Computed values

At the PBEsol level, tetragonal Cs2MgSnTe4 [I-42m, tetragonal] shows a bulk modulus of 17 GPa.
At the LDA level, hexagonal KCdGeO3F [P-6m2, hexagonal] (remark: doubtful: it includes the strain energy of another functional's geometry) shows a formation energy of -1.6 eV/atom.
According to PBEsol, rhombohedral Ti3NiTe6 [R-3, rhombohedral] has a volume of 23 Å³/atom.
According to r2SCAN, tetragonal MgTaRu2 [P4/mmm, tetragonal] has a calculated band gap of 0.0 eV.
According to PET-OMat-S (machine-learned potential), tetragonal VNi8 [I4/mmm, tetragonal] has a lowest optical phonon at the zone centre (negative if imaginary) of 175.3 cm⁻¹.
According to HSE06, orthorhombic K3NaAg2SbBi [Imm2, orthorhombic] has a calculated band gap of 1.3 eV.
At the optB88-vdW level, orthorhombic Ta3W2Ru [Cmmm, orthorhombic] (remark: doubtful: it includes the strain energy of another functional's geometry) shows a formation energy of -0.2 eV/atom.
According to optB88-vdW, orthorhombic MgCu2O3 [Cmmm, orthorhombic] has a density of states within about 0.2 eV of the Fermi level of 0.368 states/eV per atom.
At the r2SCAN level, IrPd2Ge4 [P-1] (+2% uniaxial strain along [001]) shows a density of states within about 0.2 eV of the Fermi level of 0.316 states/eV per atom, an energy relative to the unstrained cell of 3.059 meV/atom and a uniaxial stress, positive in tension of 2.710 GPa.
According to rev-vdW-DF2, trigonal ZrP2O6H2 [P-3m1, trigonal] (+0.8% biaxial strain in the (0001) plane) has a mean electron effective mass of 0.95 m_e.
According to PBEsol+U, trigonal Pb2NiF6 [P-3m1, trigonal] has a bulk modulus of 100 GPa.
According to r2SCAN, tetragonal NpGa3 [P4/mmm, tetragonal] (+1.5% uniaxial strain along [110]) (remark: not the ground state) has a net magnetic moment of 0.0 μB/atom.
At the r2SCAN level, tetragonal ZrNi2Si3 [I4/mmm, tetragonal] shows a formation energy of -0.7 eV/atom.
According to r2SCAN+D3(BJ), monoclinic SnGe2SSe5 [Cm, monoclinic] has a volume of 24 Å³/atom.
According to r2SCAN+SOC, tetragonal La3Au2 [P4/mbm, tetragonal] has a formation energy of -0.7 eV/atom.
At the r2SCAN+rVV10 level, Na2LiNiH6 [Fm-3m] (at 9 GPa) shows a density of states within about 0.2 eV of the Fermi level of 0.249 states/eV per atom.